Formula  System  Functional  Result
the gas-phase reaction MoCl5 + Si(OSiH3)3 → MoCl4 + SiCl(OSiH3)3  second reactant: a molecular model of an E′ centre, which is a threefold Si with an unpaired electron; surface modeled: silica  ωB97X-D3(BJ)  Hirshfeld charge of Mo in the first product 0.61 e; Si-Cl bond length in the second product (bond formed by the reaction) 2.06 Å; MBO(Si–Cl) for the new bond in the second product 1.12; Hirshfeld (stockholder) charge on the reaction-centre Si of the second product 0.57 e
the gas-phase abstraction MoF5 + SiH3 → MoF4 + SiH3F  -  ωB97X-D3(BJ)  Hirshfeld charge of Mo in the first product 1.01 e; Si-F bond length in the second product (bond formed by the reaction) 1.61 Å; MBO(Si–F) for the new bond in the second product 1.06; q_Hirshfeld(Si) in product 2 0.43 e